Task: estimate the PBEsol result for monoclinic Ca₂CN₂Cl₂ in No. 12 (remark: doubtful).
Answer: hole mass (harmonic mean over directions) 1.532 m_e

Q: What does PBEsol give for tetragonal BaCdTiSe₄ in No. 125?
A: The hole mass (harmonic mean over directions) is 0.691 m_e, the shear modulus (Hill average) is 12.83 GPa, the Young's modulus (Hill average) is 33.32 GPa, the elastic constant C11 is 49.33 GPa and the elastic constant C12 is 15.32 GPa.

Q: What does PBEsol give for monoclinic Ba₂CaMgZn₂Se₆ in No. 12?
A: The hole mass (harmonic mean over directions) is 0.437 m_e, the shear modulus (Hill average) is 18.64 GPa, the Young's modulus (Hill average) is 47.27 GPa, the highest zone-centre vibration of the computed cell is 255.7 cm⁻¹, the Poisson's ratio (Hill average) is 0.268 and the longitudinal speed of sound in a polycrystal is 3.385 km/s.

Q: What does MN15-L give for triclinic Li₂AcAlTeSe₂S in No. 1?
A: The hole mass (harmonic mean over directions) is 0.721 m_e.